First-principles data

r2SCAN+rVV10 predicts that polar orthorhombic (Pca21) Hf0.5Zr0.5O2 with La on 6.25% of the cation sites and compensating vacancies on 1.56% of the O sites ((001) film at -2% biaxial strain, one quasi-random Hf15Zr15La2O63 cell) has a CN_eff(La) of 6.5, a mean bond length around La of 2.386 Å, a CN_eff(Hf) of 6.7, a mean bond length around Hf of 2.118 Å, a CN_eff(Zr) of 6.6 and a mean bond length around Zr of 2.126 Å.

r2SCAN+rVV10 gives polar orthorhombic (Pca21) ZrO2 with La on 12.5% of the cation sites and compensating vacancies on 3.12% of the O sites ((111) film at 0% biaxial strain, one quasi-random Zr28La4O62 cell) (remark: the polar phase is strongly distorted) a CN_eff(La) of 7.3, a mean bond length around La of 2.430 Å, a CN_eff(Zr) of 6.5, a mean bond length around Zr of 2.146 Å, a CN_eff(O) of 3.3 and a mean bond length around O of 2.162 Å.